Computed values

## acid hydrolysis of the Si–O bond in the SiO₂ cluster model Si(OH)₂F-OSiH₃ by aqueous H₃O⁺, no further explicit waters, etchant at 1 mol/L, associative path
PBE0-D3(BJ)/SMD//B3LYP-D4 results
remark: this method missed its lab check; the change with temperature is unreliable; with so few waters the separated reactants lie too high, so the etchant seems too reactive
base-10 logarithm of the per-bond Eyring rate in s⁻¹ at 80 °C and an etchant concentration of 1 mol L⁻¹: -0.7
base-10 logarithm of the per-bond Eyring rate in s⁻¹ at 160 °C and an etchant concentration of 1 mol L⁻¹: 0.6

## Si-C bond-breaking step in wet etching of low-k SiCOH (modeled by the Si(OSiH₃)(OH)₂-CH₃ cluster) by aqueous HF₂⁻, 1 M etchant, 3 more waters treated explicitly, associative channel
r²SCAN-D4/SMD//B3LYP-D4 results
remark: this method missed its lab check; the change with temperature is unreliable
base-10 logarithm of the per-bond Eyring rate in s⁻¹ at 80 °C and an etchant concentration of 1 mol L⁻¹: -9.3

## the aqueous cleavage of the Si-N bond of Si(NH2)2F-NH2 (a cluster model of silicon nitride) by OH⁻, 3 further explicit waters, etchant at 1 mol/L, associative path
PBE0-D3(BJ)/SMD//B3LYP-D4 results
remark: this method missed its lab check; the change with temperature is unreliable; ωB97M-V's Si-N barriers are far below those from measured etch rates
base-10 logarithm of the per-bond Eyring rate in s⁻¹ at 80 °C and an etchant concentration of 1 mol L⁻¹: 1.6

## reaction of SiH₂(NH₂)-NHSiH₃ (H-rich nitride or polysilazane model cluster) with OH⁻ in water to break the Si–N bond, 1 M etchant, 3 more waters treated explicitly, associative channel
PBE0-D3(BJ)/SMD//B3LYP-D4 results
remark: this method missed its lab check; the change with temperature is unreliable; ωB97M-V's Si-N barriers are far below those from measured etch rates
base-10 logarithm of the per-bond Eyring rate in s⁻¹ at 80 °C and an etchant concentration of 1 mol L⁻¹: 3.7

## rupture of the Si–O linkage of SiF₃-OSi(OH)₃ (a molecular model of SiO₂) on attack by HF together with H₃PO₄ in water, explicit solvation by 3 extra waters, 1 molar etchant in preassociated form, associative channel
ωB97M-V/C-PCM//B3LYP-D4 results
remark: this method missed its lab check; the change with temperature is unreliable
common logarithm of the transition-state theory (TST) rate per bond per second with 1 molar pre-associated etchant at 80 °C: 3.6
common logarithm of the transition-state theory (TST) rate per bond per second with 1 molar pre-associated etchant at 160 °C: 3.2

## the aqueous cleavage of the Si-O bond of Si(OH)3-OZr(OH)3 (a cluster model of a silicate of Zr) by OH⁻, 3 further explicit waters, etchant at 1 mol/L, associative path
LC-ωPBE-D3(BJ)/SMD//B3LYP-D4 results
remark: this method missed its lab check; the change with temperature is unreliable; the metal has fewer neighbors than in many solids, so may react far more easily than its film; the metal may hold too few waters; forms with a further bridge, which can be much lower, were left out
base-10 logarithm of the per-bond Eyring rate in s⁻¹ at 80 °C and an etchant concentration of 1 mol L⁻¹: 1.4

## the aqueous cleavage of the Si-C bond of Si(OH)3-CH3 (a cluster model of a low-k organosilicate) by acid hydrolysis with H3O⁺, 3 further explicit waters, etchant at 1 mol/L, dissociative path
DLPNO-CCSD(T)/CBS//B3LYP-D4 plus ωB97M-V/SMD solvation results
remark: this method missed its lab check; the change with temperature is unreliable; probably too high, as the hydronium must stay beside the bond
base-10 logarithm of the per-bond Eyring rate in s⁻¹ at 80 °C and an etchant concentration of 1 mol L⁻¹: -16.2
base-10 logarithm of the per-bond Eyring rate in s⁻¹ at 160 °C and an etchant concentration of 1 mol L⁻¹: -12.7

## Ge–H bond cleavage in the germanium cluster model GeH(GeH₃)₂-H by HF₂⁻ in aqueous solution, extra explicit H2O: 4, etchant: 1 mol/L, pathway: direct, no adduct
ωB97M-V/C-PCM//B3LYP-D4 results
remark: this method missed its lab check; the change with temperature is unreliable; ωB97M-V's barriers for Ge and SiGe are far above those from measured etch rates
base-10 logarithm of the per-bond Eyring rate in s⁻¹ at 80 °C and an etchant concentration of 1 mol L⁻¹: -9.6

## aqueous Si-O scission with H₂PO₄⁻ as the etching species (Si(OSiH₃)₂(OH)-OSiH₃ cluster for SiO₂), 1 M etchant, 3 more waters treated explicitly, associative channel
r²SCAN-D4/SMD//B3LYP-D4 results
remark: this method missed its lab check; the change with temperature is unreliable
base-10 logarithm of the per-bond Eyring rate in s⁻¹ at 80 °C and an etchant concentration of 1 mol L⁻¹: 3.8
base-10 logarithm of the per-bond Eyring rate in s⁻¹ at 160 °C and an etchant concentration of 1 mol L⁻¹: 3.4

## aqueous Si-O scission with H₂F₃⁻ as the etching species (Si(OH)₂F-OSi(OH)₃ cluster for SiO₂), 1 M etchant, 3 more waters treated explicitly, associative channel
LC-ωPBE-D3(BJ)/SMD//B3LYP-D4 results
remark: this method missed its lab check; the change with temperature is unreliable
base-10 logarithm of the per-bond Eyring rate in s⁻¹ at 80 °C and an etchant concentration of 1 mol L⁻¹: 6.0

## cleavage of the Si-O bond in the HSQ model cluster SiH₃-OSiH₃ by aqueous F⁻, 1 M etchant, 3 more waters treated explicitly, associative channel
PBE0-D3(BJ)/SMD//B3LYP-D4 results
remark: this method missed its lab check; the change with temperature is unreliable; rough, as its top isn't a saddle
base-10 logarithm of the per-bond Eyring rate in s⁻¹ at 80 °C and an etchant concentration of 1 mol L⁻¹: 1.5

## the aqueous cleavage of the Si-N bond of SiH(OH)2-NHSiH3 (a cluster model of silicon nitride) by OH⁻, 3 further explicit waters, etchant at 1 mol/L, associative path
r²SCAN-D4/SMD//B3LYP-D4 results
remark: this method missed its lab check; the change with temperature is unreliable; ωB97M-V's Si-N barriers are far below those from measured etch rates
base-10 logarithm of the per-bond Eyring rate in s⁻¹ at 80 °C and an etchant concentration of 1 mol L⁻¹: 5.7

## aqueous-phase Zn–O bond scission by H₃PO₄ in the Zn(OH)(H₂O)₂–OIn(OH)₂(H₂O) cluster model of In-, Ga-, Zn- or Sn-based oxides (IGZO, ITO, etc.), microsolvated by 3 extra waters, 1 mol/L etchant, metal binds the entering ligand first
LC-ωPBE-D3(BJ)/SMD//B3LYP-D4 results
remark: this method missed its lab check; the change with temperature is unreliable; the metal has fewer neighbors than in many solids, so may react far more easily than its film; the metal may hold too few waters; ωB97M-V's barriers on metals are below measured ones; forms with a further bridge, which can be much lower, were left out
base-10 logarithm of the per-bond Eyring rate in s⁻¹ at 80 °C and an etchant concentration of 1 mol L⁻¹: 8.7
base-10 logarithm of the per-bond Eyring rate in s⁻¹ at 160 °C and an etchant concentration of 1 mol L⁻¹: 9.4

## aqueous-phase oxidation of Si(OH)F₂-H at the Si-H bond by the HO₂⁻ anion, multistep oxidation in 1 M etchant with 3 extra explicit solvent waters
LC-ωPBE-D3(BJ)/SMD//B3LYP-D4 results
remark: this method missed its lab check; the change with temperature is unreliable
base-10 logarithm of the per-bond Eyring rate in s⁻¹ at 80 °C and an etchant concentration of 1 mol L⁻¹: -2.3

## aqueous cleavage of the As-O bond of As(OH)2-OAs(OH)2 (a cluster model of the native oxide of a III-V compound of As) by HCl, reactants plus 3 explicit H2O, preformed etchant complex conc. 1 M, direct non-adduct route
LC-ωPBE-D3(BJ)/SMD//B3LYP-D4 results
remark: this method missed its lab check; the change with temperature is unreliable
common logarithm of the transition-state theory (TST) rate per bond per second with 1 molar pre-associated etchant at 80 °C: 3.3

## aqueous cleavage of the Si-O bond of Si(CH3)2-O in the ring Si(CH3)2O(SiH2O)2 (a cluster model of a low-k organosilicate) by HF, 1 M etchant, 3 more waters treated explicitly, associative channel
LC-ωPBE-D3(BJ)/SMD//B3LYP-D4 results
remark: this method missed its lab check; the change with temperature is unreliable
base-10 logarithm of the per-bond Eyring rate in s⁻¹ at 80 °C and an etchant concentration of 1 mol L⁻¹: -2.3

## Ge-H bond cleavage in GeH(SiH₃)(OH)-H (SiGe cluster model) by aqueous OH⁻, 1 M etchant, 3 more waters treated explicitly, associative channel
r²SCAN-D4/SMD//B3LYP-D4 results
remark: this method missed its lab check; the change with temperature is unreliable; rough, as its top isn't a saddle; ωB97M-V's barriers for Ge and SiGe are far above those from measured etch rates
base-10 logarithm of the per-bond Eyring rate in s⁻¹ at 80 °C and an etchant concentration of 1 mol L⁻¹: -2.6